Compound, Space group, Case, Theory, Remark, Result
Al (aluminum), -, "diffusion of the In_Al-V_Al complex, path: the lowest for long-range travel", RPBE, the same calculation in PBEsol missed its lab check, migration volume (positive if pressure raises the barrier) 3.9 Å³; slope of the migration barrier with tensile biaxial strain in the (111) plane (minimum over orientations) -27 meV/%; slope of the migration barrier with tensile biaxial strain in the (111) plane (maximum over orientations) -13 meV/%; slope of the migration barrier with tensile strain under uniaxial stress along [100] (minimum over orientations) -42 meV/%; slope of the migration barrier with tensile strain under uniaxial stress along [100] (maximum over orientations) 21 meV/%
C54 titanium disilicide, Fddd, "Heᵢ migration, path: the lowest for long-range travel", r2SCAN, a rival form or path lies close; not checked against measurements, migration volume (positive if pressure raises the barrier) 1.4 Å³; slope of the migration barrier with tensile biaxial strain in the (001) plane -31 meV/%; slope of the migration barrier with tensile strain under uniaxial stress along [100] -30 meV/%
InP (indium(III) phosphide), -, "Bᵢ migration, path: the lowest for long-range travel, charge +1", PBEsol, a rival form or path lies close; the same calculation in r2SCAN missed its lab check, migration volume (positive if pressure raises the barrier) -3.2 Å³; slope of the migration barrier with tensile biaxial strain in the (001) plane (minimum over orientations) -13 meV/%; slope of the migration barrier with tensile biaxial strain in the (001) plane (maximum over orientations) 61 meV/%; slope of the migration barrier with tensile strain under uniaxial stress along [110] (minimum over orientations) -6 meV/%; slope of the migration barrier with tensile strain under uniaxial stress along [110] (maximum over orientations) 51 meV/%
diamond cubic Si, Fd-3m, "Ar migration by the interstitial mechanism, path: the lowest for long-range travel, charge 0", HSE06, a rival form or path lies close; the same calculation in r2SCAN missed its lab check, migration volume (positive if pressure raises the barrier) -0.1 Å³; slope of the migration barrier with tensile biaxial strain in the (001) plane 1 meV/%; slope of the migration barrier with tensile strain under uniaxial stress along [110] (minimum over orientations) -77 meV/%; slope of the migration barrier with tensile strain under uniaxial stress along [110] (maximum over orientations) 78 meV/%
ferroelectric orthorhombic hafnia, -, "diffusion of the Ti_Hf-V_Hf complex, path: the lowest for long-range travel along one line, charge -4", PBEsol, a rival form or path lies close; not checked against measurements, migration volume (positive if pressure raises the barrier) -4.1 Å³; slope of the migration barrier with tensile biaxial strain in the (001) plane 100 meV/%; slope of the migration barrier with tensile strain under uniaxial stress along [100] 3 meV/%
cubic Ta (tantalum metal), Im3̄m, "Hᵢ migration, path: the lowest for long-range travel", r2SCAN, the same calculation in PBEsol missed its lab check, migration volume (positive if pressure raises the barrier) 0.1 Å³; slope of the migration barrier with tensile biaxial strain in the (110) plane (minimum over orientations) -35 meV/%; slope of the migration barrier with tensile biaxial strain in the (110) plane (maximum over orientations) 6 meV/%; slope of the migration barrier with tensile strain under uniaxial stress along [100] (minimum over orientations) -19 meV/%; slope of the migration barrier with tensile strain under uniaxial stress along [100] (maximum over orientations) 9 meV/%
Ge (germanium), -, "Clᵢ migration, path: the lowest for long-range travel, charge +1", r2SCAN, a rival form or path lies close; this method missed its lab check, migration volume (positive if pressure raises the barrier) 3.5 Å³; slope of the migration barrier with tensile biaxial strain in the (001) plane (minimum over orientations) -42 meV/%; slope of the migration barrier with tensile biaxial strain in the (001) plane (maximum over orientations) 24 meV/%; slope of the migration barrier with tensile strain under uniaxial stress along [110] (minimum over orientations) -61 meV/%; slope of the migration barrier with tensile strain under uniaxial stress along [110] (maximum over orientations) 39 meV/%
α-aluminum oxide, -, "Clᵢ migration, path: the lowest for long-range travel, charge +1", r2SCAN, a rival form or path lies close; not checked against measurements, migration volume (positive if pressure raises the barrier) -1.1 Å³; slope of the migration barrier with tensile biaxial strain in the (001) plane 185 meV/%; slope of the migration barrier with tensile strain under uniaxial stress along [100] (minimum over orientations) -19 meV/%; slope of the migration barrier with tensile strain under uniaxial stress along [100] (maximum over orientations) 182 meV/%
CuAu-I ordered InGaAs2, P-4m2, "Ge migration by the interstitial mechanism, an ordered alloy, path: the lowest for long-range travel within one plane, charge +2", HSE06, a rival form or path lies close; not checked against measurements, migration volume (positive if pressure raises the barrier) 3.0 Å³; slope of the migration barrier with tensile biaxial strain in the (001) plane -47 meV/%; slope of the migration barrier with tensile strain under uniaxial stress along [100] of the tetragonal cell (minimum over orientations) -87 meV/%; slope of the migration barrier with tensile strain under uniaxial stress along [100] of the tetragonal cell (maximum over orientations) 40 meV/%
cubic C (carbon), Fd3̄m, "Hᵢ migration, path: the lowest for long-range travel, charge +1", PBEsol, the same calculation in r2SCAN missed its lab check, migration volume (positive if pressure raises the barrier) -0.7 Å³; slope of the migration barrier with tensile biaxial strain in the (001) plane 35 meV/%; slope of the migration barrier with tensile strain under uniaxial stress along [110] (minimum over orientations) -4 meV/%; slope of the migration barrier with tensile strain under uniaxial stress along [110] (maximum over orientations) 37 meV/%
bixbyite indium(III) oxide, -, "Kᵢ migration, path: the lowest for long-range travel, charge +1", HSE06, a rival form or path lies close; not checked against measurements, migration volume (positive if pressure raises the barrier) 3.4 Å³; slope of the migration barrier with tensile biaxial strain in the (001) plane (minimum over orientations) -135 meV/%; slope of the migration barrier with tensile biaxial strain in the (001) plane (maximum over orientations) 23 meV/%; slope of the migration barrier with tensile strain under uniaxial stress along [110] (minimum over orientations) -46 meV/%; slope of the migration barrier with tensile strain under uniaxial stress along [110] (maximum over orientations) 35 meV/%
4H-silicon carbide, -, "diffusion of the Te_Si-V_Si complex, path: the lowest for long-range travel within one plane, charge +1", HSE06, a rival form or path lies close; not checked against measurements, migration volume (positive if pressure raises the barrier) 12.1 Å³
Nb (niobium metal), -, "vacancy-mediated Nb self-diffusion, path: a nearest-neighbour hop", PBEsol, an unconfirmed saddle; this method missed its lab check, migration volume (positive if pressure raises the barrier) -0.1 Å³
monoclinic HfZrO₄ (HZO), Pc, "Pdᵢ migration, an ordered alloy, path: the lowest for long-range travel along one line, charge +2", r2SCAN, a rival form or path lies close; not checked against measurements, migration volume (positive if pressure raises the barrier) 5.4 Å³; slope of the migration barrier with tensile biaxial strain in the (001) plane -66 meV/%; slope of the migration barrier with tensile strain under uniaxial stress along [100] -21 meV/%
rhombohedral LAO, R3̄c, "Hᵢ migration, path: the lowest for long-range travel within one plane, charge -1", HSE06, "rough, as the host's stress is far from linear; a rival form or path lies close; not checked against measurements", migration volume (positive if pressure raises the barrier) 6.2 Å³; slope of the migration barrier with tensile biaxial strain in the (001) plane -290 meV/%; slope of the migration barrier with tensile strain under uniaxial stress along [100] (minimum over orientations) -148 meV/%; slope of the migration barrier with tensile strain under uniaxial stress along [100] (maximum over orientations) 56 meV/%
GaP (gallium(III) phosphide), -, "Clᵢ migration, path: the lowest for long-range travel, charge +1", r2SCAN, a rival form or path lies close; not checked against measurements, migration volume (positive if pressure raises the barrier) 3.2 Å³; slope of the migration barrier with tensile biaxial strain in the (001) plane (minimum over orientations) -46 meV/%; slope of the migration barrier with tensile biaxial strain in the (001) plane (maximum over orientations) 32 meV/%; slope of the migration barrier with tensile strain under uniaxial stress along [110] (minimum over orientations) -33 meV/%; slope of the migration barrier with tensile strain under uniaxial stress along [110] (maximum over orientations) 64 meV/%